First-principles data

Calculations on the reaction Si2H6(g) → SiH3* + SiH3* (dissociative adsorption; the two halves go to the two atoms of one dimer) at whichever two nearby dimer atoms give the lowest path (bare Si and bare Si) on clean Si(001)-2×1 (2.36 nm² cell) with r2SCAN+rVV10 yield a zero-point energy correction to the activation energy from the adsorbed state of -0.05 eV, a ZPE correction to the apparent activation barrier, measured from the separated reactants of -0.03 eV, a ΔZPE_ads before reaction of 0.02 eV and a ΔE$_{ZPE}$ of the product state, referenced to the separated reactants of 0.04 eV.

Calculations on the etch step (*O)2SiF2 + H2O(g) → (*O)SiF2(OH) + *OH (H2O breaking the Si-O back bond; once the site has reacted with 1 HF) on α-cristobalite SiO2(101) with 4.9 F per nm² (1.63 nm² cell) with r2SCAN+rVV10 yield a ZPE correction to the activation energy from the adsorbed state of -0.07 eV, a change in zero-point energy from the separated reactants to the transition state of 0.00 eV, a ZPE correction to E$_{ads}$ (before reaction) of 0.06 eV and a vibrational zero-point correction to the product energy with respect to the infinitely separated reactants of 0.08 eV.